Crystal  Symmetry  Functional  Remark  Result
Au2ScSn  Fm-3m  r2SCAN  -  reflectance (450 nm) 52 %; reflectance (550 nm) 63 %; reflectance (633 nm) 66 %; reflectance (650 nm) 66 %
Ni2Pt  I41/amd  r2SCAN  -  sizes of spin moments (with spin-orbit coupling, Ni) 0.94 μB; sizes of spin moments (with spin-orbit coupling, Pt) 0.35 μB; net spin moment (with spin-orbit coupling) 2.09 μB per formula unit
YScMg2Ag4  R-3m  r2SCAN  metallic, and in good metals electrons carry most of the heat  bulk over shear modulus 2.92; longitudinal sound speed 4.15 km/s; transverse sound speed 2.01 km/s; mean sound speed 2.26 km/s; Debye temperature 248 K; minimum lattice thermal conductivity 0.62 W/(m K)
Ag3Rh(PO4)2  C2/m  r2SCAN  -  mean electron mass 0.63 m_e
Ir5Sc2Sn  Pbam  r2SCAN  -  elastic constant (C44) 148 GPa; elastic constant (C55) 154 GPa; elastic constant (C66) 73.0 GPa
CoIr3La2Si4  P-4m2  r2SCAN  -  mean Bader charge (La) 1.60 e; mean Bader charge (Co) -0.20 e; mean Bader charge (Ir) -1.91 e; mean Bader charge (Si) 0.68 e
zircon-type terbium vanadate  -  r2SCAN  -  distance to the next valence band 0.04 eV
Co2K6O7  P2_1/c  r2SCAN+U  -  net moment 0.00 μB/atom
CrNi5  Cmmm  r2SCAN  -  plasma frequency 3.97 eV; rms Fermi velocity 2.54 ×10⁵ m/s; resistivity times mean free path 9.06 ×10⁻¹⁶ Ω m²; lowest plasma frequency 3.55 eV; highest plasma frequency 4.46 eV; resistivity times mean free path along best axis 7.50 ×10⁻¹⁶ Ω m²
AgCuY2  P4/mmm  r2SCAN  -  energy of formation -0.27 eV/atom
Co3Ga2Y  P6/mmm  r2SCAN  metallic, and in good metals electrons carry most of the heat  bulk over shear modulus 2.25; longitudinal sound speed 5.26 km/s; transverse sound speed 2.78 km/s; mean sound speed 3.11 km/s; Debye temperature 377 K; minimum lattice thermal conductivity 1.0 W/(m K)
PbFCl-type FHoS  -  r2SCAN  -  nearest neighbours (Ho–F) 2.42 Å; nearest neighbours (Ho–S) 2.79 Å
Nb3W5  Im-3m  r2SCAN  -  permittivity at 633 nm (ε1) -5.0; permittivity at 633 nm (ε2) 22
SbScTeY  R3m  r2SCAN+rVV10  -  absorption of a small sphere in water (400 to 700 nm) 12 μm²/μm³; absorption of a small sphere in water (700 to 1350 nm) 6.8 μm²/μm³
La2Mg4RhIr  Amm2  r2SCAN  -  reflectance (450 nm) 52 %; reflectance (550 nm) 53 %; reflectance (633 nm) 51 %; reflectance (650 nm) 51 %
cubic double perovskite IrO6Sr2Y  -  r2SCAN  -  states at the Fermi level 0.28 per eV per atom
B4Gd2Rh5  Fmmm  r2SCAN  -  electrons per atom (filled shells, Gd 5d) 2.0; band centre from the Fermi level (filled shells, Gd 5d) -3.22 eV; electrons per atom (filled shells, Gd 4f) 7.1; band centre from the Fermi level (filled shells, Gd 4f) -5.60 eV; electrons per atom (filled shells, Rh 4d) 8.1; band centre from the Fermi level (filled shells, Rh 4d) -3.77 eV
Ba2Pt4Zn3Ge  P-4m2  r2SCAN  -  resistivity times mean free path along worst axis 58.0 ×10⁻¹⁶ Ω m²
AgKLiPS4  I-4  r2SCAN  -  quadrupole coupling size (Li) 0.114 MHz; highest NQR line (Li) 0.057 MHz; field gradient Vzz (Ag) 9.07 ×10²¹ V/m²; field gradient's asymmetry (Ag) 0.00; field gradient Vzz (P) 0.27 ×10²¹ V/m²; field gradient's asymmetry (P) 0.00
Mn2NbZr  P4/mmm  r2SCAN  -  permittivity at 633 nm (ε1) 1.2; permittivity at 633 nm (ε2) 19
Sr3Y2BiCu3FeO12  Amm2  r2SCAN+U  -  site moments (Fe) 3.70 μB
Na2Hf2SnSe6  C2/m  r2SCAN+rVV10  -  nearest neighbours (Hf–Se) 2.68 Å; nearest neighbours (Sn–Se) 2.92 Å; nearest neighbours (Na–Se) 2.94 Å
La4RuSi  C2/c  r2SCAN  -  elastic constant (C11) 69.8 GPa; elastic constant (C12) 24.6 GPa; elastic constant (C13) 28.5 GPa; elastic constant (C22) 53.0 GPa; elastic constant (C23) 17.4 GPa; elastic constant (C33) 70.2 GPa
SrCa11  P4/mmm  r2SCAN  -  field gradient Vzz (Sr) 0.22 ×10²¹ V/m²; field gradient's asymmetry (Sr) 0.00; quadrupole coupling size (Sr) 1.66 MHz; highest NQR line (Sr) 0.276 MHz
perovskite-type RbNbO3  Amm2  r2SCAN shifted to the HSE06 gap  -  refractive index at long wavelengths 2.12; electronic permittivity 4.50; refractive index at 589 nm 2.19; birefringence at long wavelengths 0.116; birefringence at 589 nm 0.141; Abbe number 24
C4H12CaO10  P-1  r2SCAN+rVV10  -  electrons per atom (filled shells, H 1s) 0.4; band centre from the valence band top (filled shells, H 1s) -6.53 eV; electrons per atom (filled shells, C 2p) 2.2; band centre from the valence band top (filled shells, C 2p) -5.67 eV; electrons per atom (filled shells, O 2p) 4.9; band centre from the valence band top (filled shells, O 2p) -3.52 eV
As2CaMnPd  I-4m2  r2SCAN  -  interband ε2 (3 eV) 10; interband ε2 (5 eV) 6.3
HfTaSe4  P2/m  r2SCAN+rVV10  -  field gradient Vzz (Hf) -10.8 ×10²¹ V/m²; field gradient's asymmetry (Hf) 0.30; quadrupole coupling size (Hf) 880 MHz; highest NQR line (Hf) 187 MHz; field gradient Vzz (Ta) -13.9 ×10²¹ V/m²; field gradient's asymmetry (Ta) 0.35
TaPtGe  Pnma  r2SCAN  -  theoretical band gap 0.00 eV
Sr2IrZn3Sn4  P-4m2  r2SCAN  -  unscreened plasma energy of free electrons 4.95 eV; least unscreened plasma energy over polarisations 3.15 eV; lowest plasmon 12.55 eV; plasmonic quality −ε1/ε2 at 633 nm 0.05; sunlight absorbed by an opaque piece 38 %; daylight through a 10 nm film 27 %
pyrochlore yttrium hafnate  Fd-3m  r2SCAN  -  mean electron mass 0.72 m_e
NaO8Pa2W  Cmmm  r2SCAN  -  electron density of states mass 8.6 m_e; effective density of conduction states at 300 K 6.3e+20 per cm³; distance to the next conduction band of its spin 0.17 eV; distance to the conduction bottom of the other spin 0.29 eV; hole mass 9.5 m_e; hole density of states mass 9.3 m_e